First-principles data

## rhombohedral NpCsCl$_{6}$ (space group R-3m, No. 166)
r²SCAN+rVV10 results
electron mass m* in the basal (ab) plane: 3.8 m_0

## orthorhombic MoSnRbF$_{6}$ (space group Imma, No. 74)
r²SCAN+U results
electron m* (∥ a): 0.77 m_0
electron effective mass along [001]: 0.89 m_0
electron effective mass along the b axis: 1.1 m_0